Q: What does r2SCAN+rVV10 with HSE06 band edges give for cadmium diphosphide (100) with a Hf₅Ge₃ (101̄0) overlayer (remark: this method failed a lab check: a barrier's change between two metals on one substrate)?
A: The electron barrier is 0.641 eV and the hole barrier is 1.48 eV.

Task: estimate the r2SCAN+rVV10 with HSE06 band edges result for ScAlN₂ (100) [wurtzite (11-20)] with a vanadium nitride (100) overlayer (remark: this method failed a lab check: a barrier's change between two metals on one substrate).
Answer: electron barrier 1.75 eV and hole barrier 2.46 eV

Q: What does r2SCAN+rVV10 with HSE06 band edges give for barium triselenide (001) with a Mn₂Au (001) overlayer (remark: this method failed a lab check: a barrier's change between two metals on one substrate)?
A: The electron barrier is 0.684 eV and the hole barrier is 1.17 eV.

Task: estimate the r2SCAN with HSE06 band edges result for the dicobalt silicide–SiGe (100) interface.
Answer: electron barrier 0.631 eV and hole barrier 0.403 eV

Task: estimate the r2SCAN+rVV10 with HSE06 band edges result for R-3m Bi3Se4(0001) on Fm-3m CaF2(111) (remark: this method failed a lab check: a barrier's change between two metals on one substrate).
Answer: electron barrier 4.76 eV and hole barrier 4.73 eV

Task: estimate the r2SCAN+rVV10 with HSE06 band edges result for monolayer WSe2 on Zr(10-10) (remark: the sheet didn't stay whole; this method failed a lab check: a barrier's change between two contacts, against spectra).
Answer: electron barrier 0.793 eV and hole barrier 0.956 eV

Q: What does r2SCAN+rVV10 with HSE06 band edges give for cubic hafnium oxide (110) with a Cu₂SnTe₃ (010) overlayer, fit 2 (remark: this method failed a lab check: a barrier's change between two metals on one substrate)?
A: The electron barrier is 3.34 eV and the hole barrier is 2.09 eV.

Task: estimate the r2SCAN+rVV10 with HSE06 band edges result for 1L-MoS₂ on a titanium carbide (100) electrode (remark: this method failed a lab check: a barrier's change between two contacts, against spectra).
Answer: electron barrier 0.502 eV and hole barrier 1.58 eV

Q: What does r2SCAN+rVV10 with HSE06 band edges give for gold (001)/lanthanum oxybromide (001)?
A: The electron barrier is 2.04 eV.

Q: What does r2SCAN+rVV10 with HSE06 band edges give for potassium hexachloropalladate(IV) (100) with a titanium nitride (100) overlayer (remark: this method failed a lab check: a barrier's change between two metals on one substrate)?
A: The electron barrier is 0.426 eV and the hole barrier is 1.71 eV.

Q: What does r2SCAN+rVV10 with HSE06 band edges give for P63/mmc Ru(10-11) on P63mc AlN(11-20) (remark: this method failed a lab check: a barrier's change between two metals on one substrate)?
A: The electron barrier is 2.96 eV and the hole barrier is 2.68 eV.

Q: What does r2SCAN+rVV10 with HSE06 band edges give for Cu₂ZnSiTe₄ (103) with a hafnium (101̄1) overlayer (remark: this method failed a lab check: a barrier's change between two metals on one substrate)?
A: The electron barrier is 0.437 eV and the hole barrier is 0.442 eV.